Calculated properties

hybrid DFT (HSE06) gives the S_Si–Au_Si center in diamond cubic elemental silicon [Fd-3m] (N↑ − N↓ equivalent to 2 μB at q = +1 and 1 μB at q = 0) (remark: the spin is unsure; such energies were too low in their lab check) an Eem for electron capture at q = +1 (vertical, if radiative) of 0.47 eV, an optical ionization energy (vertical) for electron detrapping from charge 0 of 0.79 eV, a vertical PL energy, valence band hole captured by the defect at q = 0 of 0.35 eV and a vertical photoionisation energy for hole release from charge state +1 of 0.67 eV.
HISS gives interstitial Fe in monoclinic HfO2 [P21/c] (net spin 3 μB at charge +3 and 4 μB at charge +2) (remark: a lower electronic state was found; the host also self-traps holes; such values missed their lab check) a vertical PL energy, valence band hole captured by the defect at q = +2 of 0.67 eV and a vertical photoionisation energy for hole release from charge state +3 of 3.66 eV.
DFT (r2SCAN) gives the B_C defect in zinc blende carborundum (N↑ − N↓ equivalent to 2 μB at q = +1 and 1 μB at q = 0) (remark: one charge would lose its carrier to a band; such energies were too low in their lab check) an Eem for electron capture at q = +1 (vertical, if radiative) of 1.51 eV and a vertical photoionisation energy for hole release from charge state +1 of 0.22 eV.
hybrid DFT (HSE06) predicts that the Pd_Zr defect in m-zirconium oxide (N↑ − N↓ equivalent to 1 μB at q = -3 and 0 μB at q = -4) (remark: it has rearranged away from the named sites; a lower electronic state was found; the host also self-traps holes; such energies were too low in their lab check) has a vertical PL energy, valence band hole captured by the defect at q = -4 of 2.74 eV.
DFT (r2SCAN) predicts that Ir on Ti's site in rutile TiO2 [P42/mnm] (net spin 2 μB at charge +1 and 1 μB at charge 0) (remark: depends on the cell's size; such energies were too low in their lab check) has an Eem for electron capture at q = +1 (vertical, if radiative) of 0.63 eV and an optical ionization energy (vertical) for electron detrapping from charge 0 of 1.81 eV.
DFT (r2SCAN) predicts that the Au_Al defect in sapphire (aluminium oxide) (N↑ − N↓ equivalent to 1 μB at q = +1 and 2 μB at q = 0) (remark: such energies were too low in their lab check) has an Eem for electron capture at q = +1 (vertical, if radiative) of 3.97 eV, an optical ionization energy (vertical) for electron detrapping from charge 0 of 6.46 eV, a vertical PL energy, valence band hole captured by the defect at q = 0 of 0.70 eV and a vertical photoionisation energy for hole release from charge state +1 of 3.19 eV.
DD-r2SCAN predicts that the Cr_C defect in cubic diamond (carbon) (N↑ − N↓ equivalent to 2 μB at q = 0 and 1 μB at q = -1) (remark: such values missed their lab check) has an Eem for electron capture at q = 0 (vertical, if radiative) of 1.22 eV, an optical ionization energy (vertical) for electron detrapping from charge -1 of 1.29 eV, a vertical PL energy, valence band hole captured by the defect at q = -1 of 4.30 eV and a vertical photoionisation energy for hole release from charge state 0 of 4.36 eV.
HISS predicts that the Ru_Ge defect in rutile germanium oxide [P42/mnm] (N↑ − N↓ equivalent to 3 μB at q = +1 and 2 μB at q = 0) (remark: such values missed their lab check) has an Eem for electron capture at q = +1 (vertical, if radiative) of 3.01 eV, an optical ionization energy (vertical) for electron detrapping from charge 0 of 4.58 eV, a vertical PL energy, valence band hole captured by the defect at q = 0 of 0.46 eV and a vertical photoionisation energy for hole release from charge state +1 of 2.03 eV.